Relaxed structures from a DFT study of an O vacancy near the interface of amorphous Al2O3 on ZnO(11-20)

They can include metastable forms and reference structures, such as a clean host or a free molecule. Learned potentials proposed many of the starting structures, and made any amorphous part.

A periodic cell (Al50O138Zn64), relaxed in r2SCAN:
252
Lattice="11.2082 0 0 0 10.4233 0 0 0 24.4161" pbc="T T T"
O 9.547 2.017 0.433
Zn 7.512 2.617 0.384
O 3.938 7.152 0.509
Zn 9.53 0.012 0.581
Zn 3.823 5.165 0.615
O 7.577 10.111 0.581
Zn 1.948 7.841 0.709
O 1.966 9.761 0.728
O 3.87 2.031 0.836
O 1.876 4.64 0.763
O 9.481 7.288 0.766
Zn 3.706 0.021 0.939
Zn 2.011 2.647 0.917
Zn 7.664 8.044 0.859
Zn 9.219 5.302 0.953
O 6.766 2.14 2.171
Zn 6.717 0.155 2.327
Zn 10.355 2.591 2.266
O 4.769 4.639 2.254
O 10.368 4.583 2.289
O 6.704 7.21 2.316
Zn 4.815 7.819 2.269
O 4.888 9.801 2.317
O 10.352 9.846 2.253
Zn 1.046 10.384 2.313
O 1.009 1.958 2.373
Zn 4.892 2.67 2.433
Zn 6.578 5.282 2.411
O 1.107 7.22 2.39
Zn 10.47 7.88 2.402
Zn 1.02 5.273 2.46
O 3.894 1.959 3.935
O 9.491 1.973 3.893
Zn 7.638 2.617 3.904
O 7.621 4.597 3.877
O 3.912 7.186 3.886
O 2.024 9.805 3.939
O 7.621 9.81 3.878
Zn 2.009 2.561 3.994
O 2.008 4.543 3.964
Zn 3.854 5.213 3.958
Zn 9.495 5.212 4.003
O 9.5 7.187 3.953
Zn 2.047 7.834 4.013
Zn 7.635 7.835 3.985
Zn 3.903 10.396 3.966
Zn 9.497 10.418 3.955
O 6.709 1.946 5.502
Zn 10.43 2.556 5.547
O 4.83 4.555 5.533
O 4.847 9.749 5.545
O 1.088 1.932 5.593
Zn 4.839 2.574 5.569
O 10.438 4.537 5.569
Zn 1.099 5.169 5.619
Zn 6.702 5.176 5.561
O 1.11 7.147 5.6
O 6.709 7.152 5.57
Zn 4.837 7.774 5.553
Zn 10.447 7.776 5.596
O 10.431 9.755 5.551
Zn 1.094 10.379 5.585
Zn 6.713 10.386 5.551
Zn 7.655 2.53 7.138
O 7.652 4.511 7.138
O 7.655 9.723 7.144
O 3.914 1.919 7.169
O 9.52 1.9 7.168
Zn 2.045 2.546 7.199
O 2.043 4.524 7.216
Zn 9.524 5.132 7.223
Zn 3.91 5.154 7.184
O 3.918 7.13 7.174
O 9.519 7.112 7.202
Zn 7.651 7.749 7.206
Zn 2.046 7.753 7.231
O 2.039 9.73 7.184
Zn 9.523 10.343 7.214
Zn 3.907 10.361 7.165
O 1.133 1.905 8.83
O 6.742 1.882 8.769
Zn 4.887 2.538 8.76
Zn 10.463 2.497 8.783
O 4.849 4.517 8.804
O 10.461 4.476 8.835
Zn 6.721 5.132 8.753
O 6.732 7.108 8.849
Zn 4.862 7.746 8.789
Zn 10.47 7.724 8.807
O 4.861 9.72 8.761
O 10.453 9.701 8.841
Zn 1.105 10.346 8.804
Zn 6.738 10.323 8.781
Zn 1.116 5.12 8.851
O 1.133 7.102 8.869
Zn 7.709 2.491 10.348
O 7.678 4.47 10.326
Zn 3.898 10.361 10.342
O 9.56 1.802 10.41
O 3.979 1.925 10.391
Zn 2.114 2.548 10.396
Zn 3.923 5.123 10.423
O 3.959 7.103 10.426
O 9.566 7.051 10.427
O 2.046 9.693 10.393
O 7.693 9.656 10.361
O 2.042 4.531 10.489
Zn 9.555 5.059 10.486
Zn 2.091 7.726 10.457
Zn 7.697 7.69 10.45
Zn 9.569 10.229 10.533
O 4.917 9.731 11.912
O 1.253 1.786 12.049
O 6.799 1.824 12.041
Zn 10.576 2.367 11.96
Zn 4.899 2.491 12.042
Zn 6.826 5.078 11.995
Zn 4.882 7.735 12.046
Zn 6.813 10.211 12.049
O 10.534 4.338 12.099
O 4.922 4.51 12.082
Zn 10.47 7.604 12.077
Zn 1.192 10.212 12.112
Zn 1.159 5.109 12.215
O 6.735 7.061 12.243
O 10.521 9.593 12.211
O 1.225 7.155 12.26
O 8.018 4.129 13.155
O 9.232 6.509 13.22
O 8.073 9.269 13.196
O 2.646 9.425 13.23
O 3.694 1.612 13.348
O 9.325 1.539 13.432
Al 7.766 2.441 13.423
O 2.494 4.168 13.35
O 3.77 6.785 13.413
Al 2.128 2.421 13.524
Al 4.145 10.329 13.482
Al 4.023 5.022 13.582
Al 7.858 7.563 13.575
Al 2.302 7.762 13.603
Al 9.672 4.824 13.665
Al 9.609 9.946 13.9
O 0.653 2.846 14.401
O 0.22 5.522 14.396
O 5.518 9.995 14.452
O 11.11 0.265 14.637
O 6.802 2.005 14.828
O 9.965 8.347 14.835
Al 10.43 1.96 14.857
O 4.894 4.204 14.868
O 9.556 3.704 15.1
O 1.378 8.118 15.127
Al 11.156 7.064 15.173
O 7.523 7.362 15.339
Al 6.789 0.263 15.362
Al 1.278 4.32 15.393
O 8.551 10.367 15.529
O 2.731 5.575 15.713
Al 0.996 9.863 15.752
O 2.434 0.352 15.854
Al 6.157 3.238 15.944
O 2.462 3.059 16.047
Al 3.784 4.184 16.296
O 6.845 4.889 16.251
O 4.963 7.736 16.339
Al 8.981 7.864 16.266
Al 6.304 6.569 16.419
O 10.131 1.826 16.621
O 10.282 6.694 16.668
Al 9.933 3.576 16.828
Al 3.142 1.561 16.932
O 6.326 0.085 17.05
O 4.69 2.72 16.98
O 0.311 4.389 16.952
Al 3.405 6.775 16.978
Al 9.44 0.207 17.092
O 11.068 9.753 17.26
O 7.296 2.786 17.357
O 4.516 5.411 17.504
Al 5 9.167 17.613
O 8.686 8.817 17.705
O 1.687 6.829 17.759
O 3.976 0.143 17.943
Al 7.399 4.627 17.918
Al 0.131 5.951 18.019
O 7.171 6.59 18.017
Al 6.989 1.284 18.193
O 9.157 4.47 18.193
O 3.814 7.962 18.387
O 2.134 1.627 18.534
O 8.65 0.781 18.622
O 2.748 4.211 18.925
Al 7.566 8.091 18.873
Al 11.059 9.09 18.929
Al 4.488 4.506 19.042
Al 1.294 3.107 19.114
O 6.124 9.102 19.133
Al 2.816 0.148 19.235
O 6.251 4.201 19.247
O 10.632 7.367 19.188
Al 2.318 7.684 19.16
O 10.822 2.475 19.334
O 1.59 9.274 19.364
O 0.344 4.832 19.48
Al 9.935 4.024 19.79
O 6.264 1.484 19.898
Al 9.66 1.354 20.042
O 10.373 10.089 20.274
O 8.629 2.806 20.408
Al 5.709 10.256 20.423
Al 6.935 3.119 20.482
O 2.192 6.674 20.516
O 8.118 7.746 20.514
Al 2.337 4.838 20.684
Al 9.761 6.973 20.711
O 3.915 10.239 20.678
O 4.21 4.73 20.807
O 1.733 3.091 20.903
O 9.37 5.252 20.975
O 6.904 4.287 21.847
O 11.023 7.655 21.8
O 6.65 9.672 21.818
O 1.438 0.232 22.033
O 10.216 1.473 22.041
Al 10.905 10.214 21.997
Al 5.307 5.053 22.127
Al 7.123 7.826 22.108
Al 1.819 2.001 22.207
O 5.51 6.816 22.168
Al 1.555 7.069 22.153
O 1.859 5.278 22.39
Al 3.163 10.081 22.354
Al 8.512 5.012 22.616
O 2.873 8.242 22.622
O 3.455 1.562 22.654
O 8.618 6.867 22.781
Al 10.402 2.581 23.41
O 10.286 4.399 23.361
Al 4.597 7.9 23.425
O 10.196 9.433 23.43
O 4.656 4.159 23.523
Al 10.22 7.636 23.526
O 6.211 1.584 23.595
O 0.97 2.707 23.601
O 4.542 9.778 23.566
Al 6.377 10.17 23.585
Al 4.632 2.384 23.672
Al 0.835 4.91 23.737
O 6.443 8.258 23.796
O 0.631 6.794 23.926
O 7.862 4.511 24.29

A periodic cell (Al50O138Zn64), relaxed in r2SCAN:
252
Lattice="11.2082 0 0 0 10.4233 0 0 0 24.4161" pbc="T T T"
Zn 7.506 2.596 0.401
O 9.521 1.91 0.48
O 3.941 7.175 0.51
Zn 9.545 10.322 0.531
O 7.603 4.543 0.596
Zn 3.822 5.18 0.623
O 7.561 10.086 0.59
Zn 1.867 2.634 0.81
O 1.882 4.63 0.78
O 9.474 7.296 0.83
Zn 1.98 7.92 0.761
Zn 7.653 7.979 0.814
O 1.989 9.825 0.796
Zn 3.738 0.071 0.943
O 3.783 2.08 0.868
Zn 9.316 5.283 0.96
O 6.697 2.073 2.233
Zn 10.315 2.557 2.219
Zn 6.673 5.193 2.168
Zn 6.716 0.111 2.32
O 4.758 4.664 2.277
O 6.696 7.192 2.322
Zn 4.834 7.797 2.25
O 4.872 9.79 2.341
O 10.354 9.839 2.285
Zn 1.025 10.413 2.343
O 0.997 1.979 2.378
Zn 4.858 2.7 2.422
O 10.411 4.545 2.378
O 1.113 7.216 2.434
Zn 10.474 7.875 2.411
Zn 1.034 5.265 2.473
Zn 9.477 0.001 3.947
O 9.47 1.98 3.907
Zn 7.614 2.64 3.881
O 7.587 4.613 3.873
Zn 3.882 5.236 3.946
O 3.912 7.213 3.9
O 7.614 9.787 3.899
O 3.881 1.972 3.955
Zn 2.001 2.584 3.975
O 2.029 4.565 3.997
Zn 9.462 5.195 3.998
O 9.496 7.177 3.979
Zn 2.049 7.85 4.027
Zn 7.62 7.799 3.95
O 2.017 9.821 3.974
Zn 3.895 10.41 3.959
O 6.706 1.96 5.513
Zn 10.423 2.572 5.534
O 4.823 4.569 5.546
Zn 6.694 5.193 5.52
Zn 4.84 7.798 5.547
Zn 6.711 10.4 5.543
O 1.086 1.96 5.601
Zn 4.837 2.589 5.566
O 10.431 4.552 5.582
Zn 1.089 5.184 5.62
O 1.104 7.165 5.62
O 6.704 7.17 5.579
Zn 10.439 7.791 5.591
O 4.841 9.773 5.553
O 10.422 9.773 5.559
Zn 1.081 10.406 5.597
Zn 7.659 2.553 7.135
O 7.644 4.532 7.12
O 7.651 9.743 7.144
O 3.912 1.939 7.174
O 9.526 1.922 7.176
Zn 2.042 2.564 7.215
O 2.038 4.542 7.221
Zn 9.515 5.149 7.223
Zn 3.902 5.173 7.18
O 9.516 7.131 7.205
O 3.915 7.151 7.17
Zn 2.044 7.774 7.24
Zn 7.649 7.768 7.2
O 2.034 9.753 7.194
Zn 3.902 10.383 7.168
Zn 9.518 10.364 7.218
Zn 6.719 5.146 8.739
O 6.752 1.901 8.767
Zn 4.891 2.55 8.768
Zn 10.472 2.509 8.798
O 4.848 4.53 8.791
O 10.458 4.489 8.824
O 6.731 7.123 8.841
Zn 10.47 7.741 8.808
Zn 4.862 7.761 8.787
O 4.862 9.734 8.756
O 10.454 9.718 8.836
Zn 6.738 10.341 8.785
Zn 1.104 10.369 8.821
O 1.147 1.926 8.858
Zn 1.114 5.125 8.862
O 1.131 7.11 8.867
O 7.675 4.473 10.302
O 7.702 9.666 10.35
Zn 3.897 10.364 10.349
O 9.59 1.815 10.43
O 3.987 1.925 10.386
Zn 7.732 2.493 10.357
Zn 3.917 5.126 10.414
O 3.954 7.106 10.41
O 9.561 7.055 10.411
O 2.046 9.702 10.394
Zn 2.115 2.532 10.475
O 2.045 4.524 10.484
Zn 9.55 5.061 10.485
Zn 2.085 7.736 10.461
Zn 7.696 7.7 10.453
Zn 9.579 10.241 10.546
O 4.929 9.723 11.898
O 6.799 1.816 12.022
Zn 10.64 2.354 12
Zn 6.816 5.071 11.977
Zn 4.876 7.733 12.041
O 1.315 1.778 12.136
Zn 4.896 2.479 12.051
O 10.531 4.333 12.071
O 4.912 4.501 12.059
Zn 10.467 7.596 12.071
Zn 1.202 10.227 12.14
Zn 6.82 10.208 12.052
Zn 1.161 5.083 12.217
O 1.225 7.145 12.233
O 6.728 7.053 12.218
O 10.53 9.582 12.201
O 8.013 4.115 13.114
O 9.219 6.495 13.186
O 8.08 9.243 13.167
O 2.671 9.402 13.204
O 9.31 1.522 13.41
O 3.743 1.598 13.369
Al 7.76 2.431 13.412
O 2.482 4.167 13.376
O 3.764 6.771 13.393
Al 4.164 10.311 13.485
Al 9.661 4.811 13.638
Al 4.025 5.014 13.564
Al 7.849 7.545 13.566
Al 2.298 7.748 13.581
Al 2.189 2.395 13.742
Al 9.593 9.929 13.899
O 0.211 5.538 14.345
O 0.578 2.867 14.355
O 5.546 9.964 14.437
O 11.099 0.252 14.613
Al 10.398 1.942 14.841
O 6.792 1.994 14.811
O 4.922 4.22 14.845
O 9.936 8.326 14.831
O 9.519 3.703 15.076
O 1.365 8.112 15.091
Al 11.146 7.062 15.153
Al 1.279 4.342 15.304
O 7.509 7.32 15.32
Al 6.787 0.259 15.373
O 8.55 10.377 15.509
O 2.426 0.362 15.741
O 2.73 5.55 15.717
Al 0.989 9.851 15.72
O 2.517 2.988 15.775
Al 6.162 3.218 15.942
Al 3.785 4.156 16.249
O 6.865 4.856 16.253
O 4.961 7.712 16.333
Al 8.963 7.798 16.268
Al 6.295 6.528 16.423
O 10.131 1.817 16.605
O 10.293 6.654 16.643
Al 9.969 3.576 16.783
Al 3.16 1.514 16.866
O 4.655 2.688 16.928
O 0.359 4.37 16.877
Al 3.428 6.744 16.99
O 6.322 0.072 17.057
Al 9.445 0.182 17.083
O 11.089 9.735 17.225
O 7.264 2.749 17.36
O 4.544 5.371 17.474
Al 5.013 9.13 17.624
O 1.718 6.828 17.746
O 8.691 8.795 17.674
O 3.932 0.078 17.874
Al 7.421 4.579 17.916
Al 0.171 5.921 17.989
O 7.192 6.585 18
O 9.185 4.432 18.145
Al 7.009 1.255 18.221
O 2.15 1.635 18.449
O 3.868 7.897 18.421
O 8.665 0.736 18.617
O 2.782 4.189 18.919
Al 7.578 8.089 18.873
Al 11.1 9.052 18.888
Al 1.315 3.086 19.126
Al 4.513 4.51 19.051
O 10.674 7.33 19.14
O 6.132 9.107 19.142
Al 2.821 0.168 19.211
Al 2.352 7.664 19.17
O 6.272 4.196 19.256
O 1.629 9.263 19.333
O 10.86 2.399 19.374
O 0.363 4.765 19.401
Al 9.956 3.962 19.744
O 6.27 1.476 19.91
Al 9.666 1.281 20.073
O 10.384 9.981 20.227
O 8.626 2.782 20.307
Al 5.709 10.257 20.446
Al 6.953 3.119 20.514
O 2.195 6.644 20.514
O 8.144 7.737 20.502
Al 2.375 4.814 20.714
Al 9.787 6.956 20.657
O 3.903 10.326 20.676
O 4.236 4.715 20.817
O 1.762 3.068 20.898
O 9.441 5.232 20.901
O 11.024 7.573 21.792
O 6.635 9.657 21.832
O 6.92 4.278 21.891
O 10.076 1.259 21.983
Al 10.851 10.038 21.99
O 1.357 0.22 22.066
Al 5.33 5.053 22.147
Al 7.117 7.775 22.122
Al 1.634 2.021 22.25
O 5.482 6.818 22.163
Al 1.596 7.086 22.171
O 1.876 5.275 22.403
Al 3.119 10.136 22.357
Al 8.701 4.883 22.543
O 2.919 8.289 22.545
O 3.29 1.602 22.752
O 8.493 6.773 22.79
Al 9.983 2.526 23.252
Al 4.578 7.927 23.402
O 10.16 9.254 23.432
O 0.646 2.87 23.511
O 4.639 4.171 23.537
Al 10.232 7.379 23.544
O 6.133 1.579 23.646
O 10.298 5.271 23.623
O 4.513 9.82 23.575
Al 6.356 10.167 23.598
Al 4.559 2.4 23.698
Al 0.851 5.007 23.775
O 6.396 8.262 23.806
O 0.86 6.964 23.933

A periodic cell (Al50O138Zn64, charge +2), relaxed in r2SCAN:
252
Lattice="11.2082 0 0 0 10.4233 0 0 0 24.4161" pbc="T T T"
O 9.478 1.989 0.457
Zn 7.429 2.544 0.534
O 3.91 7.129 0.516
O 7.558 4.492 0.562
Zn 3.812 5.144 0.63
O 7.53 10.087 0.631
Zn 9.478 10.397 0.592
Zn 1.913 7.815 0.676
O 1.93 9.734 0.746
O 1.857 4.622 0.75
O 9.437 7.27 0.779
O 3.818 2.016 0.871
Zn 1.967 2.64 0.909
Zn 9.217 5.294 0.933
Zn 7.61 8.003 0.879
Zn 3.673 10.42 0.947
Zn 6.638 5.154 2.18
O 6.667 2.032 2.297
Zn 10.318 2.582 2.268
O 4.734 4.621 2.275
O 10.378 4.566 2.276
O 6.67 7.15 2.329
Zn 4.798 7.756 2.278
O 4.825 9.746 2.337
O 10.316 9.83 2.266
Zn 1.007 10.366 2.315
Zn 6.652 0.071 2.38
O 0.97 1.944 2.363
O 1.084 7.209 2.376
Zn 10.446 7.863 2.398
Zn 4.83 2.664 2.469
Zn 1.014 5.265 2.452
O 9.453 1.963 3.892
Zn 7.6 2.623 3.939
O 7.578 4.592 3.851
O 3.878 7.174 3.901
O 9.481 7.159 3.943
O 1.98 9.794 3.941
O 7.595 9.752 3.909
O 3.842 1.936 3.966
Zn 1.97 2.555 3.991
O 1.991 4.536 3.958
Zn 3.85 5.201 3.96
Zn 9.449 5.183 3.98
Zn 2.02 7.825 4.003
Zn 7.599 7.769 3.976
Zn 3.858 10.375 3.978
Zn 9.451 10.404 3.961
O 6.682 1.928 5.525
Zn 10.403 2.551 5.546
O 4.807 4.537 5.533
O 10.413 4.531 5.541
Zn 6.676 5.165 5.526
O 4.821 9.741 5.545
O 10.401 9.747 5.542
O 1.057 1.928 5.587
Zn 4.815 2.559 5.584
Zn 1.073 5.164 5.612
O 1.086 7.141 5.587
O 6.684 7.139 5.579
Zn 4.819 7.767 5.558
Zn 10.422 7.768 5.586
Zn 1.06 10.374 5.592
Zn 6.687 10.368 5.569
O 7.633 4.509 7.108
O 7.64 9.715 7.145
O 3.891 1.912 7.174
O 9.502 1.896 7.157
Zn 2.026 2.544 7.197
Zn 7.638 2.531 7.155
O 2.025 4.521 7.195
Zn 3.892 5.148 7.19
Zn 9.504 5.126 7.213
O 3.9 7.124 7.168
O 9.506 7.106 7.185
Zn 2.03 7.747 7.226
Zn 7.638 7.742 7.21
O 2.02 9.724 7.168
Zn 9.503 10.339 7.221
Zn 3.886 10.355 7.176
Zn 6.715 5.128 8.744
O 4.855 9.714 8.748
O 1.124 1.901 8.817
O 6.734 1.879 8.77
Zn 4.879 2.535 8.767
Zn 10.454 2.494 8.781
O 4.842 4.513 8.788
O 10.454 4.473 8.804
O 6.726 7.104 8.841
Zn 4.856 7.742 8.788
Zn 10.463 7.72 8.8
O 10.447 9.697 8.82
Zn 1.097 10.342 8.808
Zn 6.729 10.319 8.797
Zn 1.109 5.116 8.852
O 1.127 7.097 8.852
O 7.678 4.467 10.301
Zn 3.904 10.358 10.35
O 9.557 1.799 10.394
O 3.981 1.922 10.386
Zn 2.116 2.544 10.39
Zn 7.705 2.489 10.36
Zn 3.929 5.118 10.432
O 9.565 7.047 10.406
O 3.962 7.096 10.412
Zn 2.094 7.721 10.449
O 2.055 9.688 10.371
O 7.693 9.653 10.353
O 2.048 4.527 10.469
Zn 9.553 5.056 10.477
Zn 7.695 7.688 10.456
Zn 9.568 10.225 10.531
Zn 10.584 2.361 11.948
O 4.93 9.726 11.899
O 1.263 1.785 12.03
O 6.807 1.823 12.041
Zn 4.91 2.494 12.046
Zn 6.831 5.08 11.987
Zn 4.893 7.734 12.039
O 10.551 4.336 12.062
O 4.931 4.511 12.076
Zn 10.482 7.606 12.06
Zn 1.21 10.212 12.106
Zn 6.821 10.211 12.064
Zn 1.174 5.112 12.216
O 6.751 7.064 12.229
O 1.24 7.159 12.233
O 10.541 9.595 12.178
O 8.039 4.126 13.114
O 9.248 6.51 13.19
O 8.104 9.27 13.173
O 2.665 9.426 13.208
O 3.707 1.608 13.332
O 2.512 4.169 13.345
O 9.343 1.534 13.414
Al 7.785 2.444 13.421
O 3.787 6.787 13.393
Al 2.144 2.417 13.507
Al 4.163 10.328 13.481
Al 9.69 4.827 13.628
Al 4.04 5.027 13.595
Al 7.883 7.569 13.565
Al 2.32 7.762 13.585
Al 9.637 9.952 13.878
O 0.675 2.85 14.383
O 0.25 5.53 14.355
O 5.56 10.007 14.424
O 11.145 0.273 14.607
O 6.845 2.012 14.84
Al 10.454 1.962 14.834
O 9.997 8.354 14.794
O 4.926 4.196 14.864
O 9.571 3.711 15.054
Al 11.18 7.069 15.138
O 1.402 8.122 15.105
O 7.566 7.383 15.333
Al 6.819 0.266 15.359
Al 1.321 4.327 15.353
O 8.583 10.353 15.525
O 2.783 5.579 15.688
Al 1.034 9.871 15.721
O 2.485 0.342 15.839
Al 6.183 3.248 15.946
O 2.487 3.062 16.038
Al 9.026 7.912 16.248
Al 3.814 4.181 16.296
O 6.874 4.903 16.252
O 5.004 7.741 16.342
Al 6.359 6.591 16.414
O 10.14 1.851 16.598
O 10.32 6.723 16.644
Al 9.959 3.608 16.773
Al 3.174 1.563 16.918
O 0.338 4.414 16.899
O 6.359 0.083 17.049
O 4.714 2.718 16.98
Al 3.459 6.776 16.972
Al 9.463 0.237 17.087
O 11.101 9.79 17.23
O 7.29 2.806 17.386
O 4.541 5.4 17.517
Al 5.031 9.171 17.62
O 1.749 6.832 17.741
O 8.727 8.836 17.713
Al 7.42 4.642 17.922
O 4.021 0.155 17.957
Al 0.192 5.963 17.963
O 7.2 6.609 18.03
Al 6.997 1.292 18.197
O 9.186 4.474 18.15
O 3.863 7.962 18.401
O 2.156 1.622 18.516
O 8.666 0.813 18.627
O 2.789 4.194 18.946
Al 7.59 8.12 18.872
Al 11.119 9.138 18.889
Al 1.33 3.095 19.101
Al 4.523 4.508 19.06
O 10.723 7.41 19.137
Al 2.852 0.161 19.233
Al 2.357 7.686 19.154
O 6.153 9.13 19.154
O 10.853 2.47 19.331
O 6.299 4.243 19.301
O 0.395 4.832 19.428
O 1.636 9.284 19.363
Al 9.99 4.037 19.713
O 6.301 1.504 19.933
Al 9.679 1.365 20.044
O 10.396 10.088 20.253
O 8.685 2.869 20.436
Al 5.716 10.274 20.442
Al 6.979 3.128 20.496
O 2.217 6.672 20.517
O 8.156 7.785 20.529
Al 9.825 7.063 20.607
Al 2.35 4.826 20.673
O 3.917 10.268 20.713
O 4.238 4.704 20.84
O 9.444 5.343 20.841
O 1.734 3.079 20.903
O 11.011 7.7 21.802
O 6.638 9.677 21.85
O 6.984 4.298 21.937
O 10.158 1.42 22.049
Al 10.874 10.158 21.994
O 1.393 0.232 22.083
Al 1.533 7.056 22.131
Al 7.108 7.836 22.111
Al 1.755 2.007 22.221
Al 5.327 5.047 22.159
O 5.503 6.812 22.175
Al 8.6 5.067 22.37
O 1.783 5.261 22.363
Al 3.127 10.087 22.372
O 3.381 1.569 22.72
O 2.83 8.231 22.655
O 8.566 6.815 22.813
Al 10.275 2.54 23.399
O 10.024 4.359 23.353
Al 4.572 7.889 23.432
O 10.139 9.406 23.445
O 4.656 4.146 23.544
Al 10.173 7.612 23.533
O 0.845 2.804 23.576
O 4.509 9.768 23.585
Al 6.346 10.156 23.616
O 6.173 1.571 23.666
Al 4.593 2.374 23.709
Al 0.795 4.851 23.722
O 6.417 8.249 23.811
O 0.546 6.722 23.927
